First-principles data

bare α-Al2O3(0001), surface Al atom (bonded to 3 O, and to O of the adsorbate; 0.2 Å above the adsorbate-free surface's top heavy atom) beside intact adsorbed acetylacetone (enol), coverage 0.73 per nm² / r²SCAN ΔSCF on r²SCAN+rVV10 geometries (remark: at best metastable, as a reacted form is lower) / ΔE_B(Al 2p3/2) relative to the substrate line 0.42 eV / initial-state part of BE(Al 2p3/2) − BE(substrate Al 2p3/2) 0.04 eV / final-state (screening) contribution to the Al 2p3/2 binding energy shift from the substrate line 0.38 eV